DFT results

Crystal; Symmetry; System; Method; Result
TaCrN2 (tantalum chromium nitride); Imm2; -; MACE-MPA-0 (machine-learned potential); lowest zone-centre optic mode frequency (negative when imaginary) 170.6 1/cm
As3SbSeTe5; Cm; -; PET-OMat-S (machine-learned potential); lowest zone-centre optic mode frequency (negative when imaginary) -35.19 1/cm
Li8SnO6; P63cm; -; PBEsol; "lowest zone-centre optic mode frequency (negative when imaginary) 94.98 1/cm; direction-averaged optical dielectric constant 3.250; n_avg (long-wavelength limit, mean over directions) 1.803; birefringence Δn (ne − no) 0.014"
Li2ZrN2; P-3m1; +3% uniaxial strain along [11-20], other dimensions held; PBEsol; "lowest zone-centre optic mode frequency (negative when imaginary) 173.9 1/cm; direction-averaged optical dielectric constant 7.713"